Calculated properties

compound & system & theory & remark & result \\
\hline
H-terminated Ge(100)-(2×1), one H per surface dimer atom & reaction Ge-H* + MoO2Cl2 → Ge-(MoO2Cl2·H)*, supercell area 1.28 nm², p_gas = 10 Pa & transition-state theory on r²SCAN+rVV10 & this method missed its lab check on sticking probabilities; the product can fall back, so it assumes a further step that takes 1 s; with estimated vibrations & log10(r_net / s⁻¹) per site at 150 °C, competing reactions neglected -11.3; log10(r_net / s⁻¹) per site at 250 °C, competing reactions neglected -11.7; log10(r_net / s⁻¹) per site at 350 °C, competing reactions neglected -12.0; log10(r_net / s⁻¹) per site at 450 °C, competing reactions neglected -12.2 \\
bare Cu(111) & reaction [C6H5S]* + Ru(tmm)(CO)3 → [C6H5S]Ru(tmm)(CO)2* + CO (Ru(tmm)(CO)3 = tricarbonyl(trimethylenemethane)ruthenium) at a full inhibitor layer of benzenethiol (bound by PhSH → C6H5S* + ½ H2; 5.4 per nm²), 1.48 nm² cell, gas at 10 Pa & transition-state theory on r²SCAN+rVV10 & not checked against measurements; from a constrained structure, not a true saddle; the final products' energy is unknown; with estimated vibrations & log10(r_net / s⁻¹) per site at 150 °C, competing reactions neglected -110.9; log10(r_net / s⁻¹) per site at 250 °C, competing reactions neglected -89.9; log10(r_net / s⁻¹) per site at 350 °C, competing reactions neglected -75.6 \\